ωB97X-D3(BJ) run on the gas-phase protolysis MoO2Br2 + HI → MoO2BrI + HBr finished: Mo–Br bond distance (reacting bond, first reactant) = 2.38 Å, first-reactant Mayer bond order for the Mo–Br bond that undergoes reaction = 1.03, Hirshfeld charge of Mo in the first reactant = 0.83 e, d(H–I) of the reacting bond in the second reactant = 1.61 Å, H-I Mayer BO (reacting bond, reactant 2) = 0.99
ωB97M-V//PBE0-D3(BJ) run on the gas-phase reaction B(OiPr)3 → BH(OiPr)2 + Me2CO (remark: not checked against measurements) finished: ΔH‡_298K for a single step = 270.9 kJ/mol, Gibbs free energy of activation at 298 K and 1 bar (one step) = 268 kJ/mol, Gibbs free energy of activation at 500 K and 1 bar (one step) = 265 kJ/mol, Gibbs free energy of activation at 700 K and 1 bar (one step) = 262 kJ/mol
HSE06 on r2SCAN+rVV10 geometries run on zinc blende AlN with Ca on 25% of the cation sites and Hf on 25% of the cation sites, stress-free, one quasi-random Al24Ca12Hf12N48 cell (remark: this method missed its lab check) finished: calculated Eg (counting any defect levels) = 2.36 eV
r2SCAN+rVV10 run on bare Mo(110) surface, Mo(CO)6 adsorbed on a full inhibitor layer of methanethiol (bound by MeSH → CH3S* + ½ H2; 7.8 per nm²), 1.54 nm² supercell finished: closest O···H contact, O of the molecule to H of an inhibitor = 2.61 Å, precursor Mo height above the top non-hydrogen atom of the undisturbed layer = 4.1 Å, Bader net charge of the adsorbate = -0.17 e
hybrid DFT (HSE06) run on alpha-quartz silicon(IV) oxide, C incorporated on the O sublattice complexed with C incorporated on the O sublattice, charge state +1, total spin 1/2, approximate point group C1 (remark: this charge is never the stable one) finished: net spin magnetization summed over all C sites = 0.56 electrons, net spin magnetization summed over all O sites = 0.15 electrons, net spin magnetization summed over all Si sites = 0.29 electrons
DFT (r2SCAN) run on elemental silicon (Si) in Fd-3m, cubic, cleavage through a sheet of Pb on Si sites in the (111) plane, 1.95 Pb atoms/nm² (1 per 4 primitive surface cells), charge-neutral supercell, cleaved between atomic layers 2.36 Å apart finished: traction at a rigid opening displacement of 2.2 Å = 2.54 GPa
LAK on r2SCAN geometries run on 4H-SiC:P (P63mc, [P] = 1.0×10²¹ cm⁻³, 2.08% of C sites), periodically repeated neutral dopants, h site coordinated by 4 Si, r2SCAN lattice constants of the pristine host, site symmetry 3m, no SOC (remark: not checked against measurements; another form is close in energy, and other methods may prefer it) finished: EF − EC (undoped host with the same number of electrons in jellium) = 0.326 eV
rev-vdW-DF2 run on H2O on the silicon-terminated IrSi(011) surface, Miller index referred to axes b < a < c finished: ΔZPE of adsorption = 0.08 eV, net charge of the adsorbed species by Bader analysis = -0.04 e, ΔΦ_ads at an area of 1.57 nm² per adsorbate = -0.37 eV, highest harmonic wavenumber of the adsorbate = 3491 1/cm
rev-vdW-DF2 run on *CHCHCHCCH → *CHCHCH + *CHC on the Si-terminated (111) facet of NiSi2 (remark: not checked against measurements) finished: reaction energy with each species adsorbed separately = 0.75 eV
B3LYP-D4/C-PCM run on second transition state in the aqueous cleavage of the Ge-O bond of Ge(OH)2F-OSiH3 (a cluster model of SiGe's oxide) by H2O2 (keeping its O-O bond), 3 further explicit waters, etchant at 1 mol/L, associative path; at this point: H transfer finished: length of the Ge–O bond to the leaving group = 1.928 Å, imaginary frequency (absolute value) = 452 1/cm
r2SCAN-D4/SMD//B3LYP-D4 run on the aqueous oxidation of the Si-Ge bond of SiH(OH)2-GeH3 (a cluster model of SiGe) by HO2⁻, 3 further explicit waters, etchant at 1 mol/L, multistep oxidation (remark: this method missed its lab check; ωB97M-V's barriers for Ge and SiGe are far above those from measured etch rates) finished: free energy of activation ΔG_act (25 °C, max. rise from reactants or any prior minimum) = 32.1 kJ/mol, log10 of the Eyring rate constant per bond (s⁻¹) at 25 °C and 1 M etchant = 7.2
ωB97M(2)//PBE0-D3(BJ) run on the gas-phase reaction WO2(NMe2)2 → WO2(NMe2) + NMe2 (remark: not checked against measurements) finished: bond dissociation enthalpy at 298 K = 375.6 kJ/mol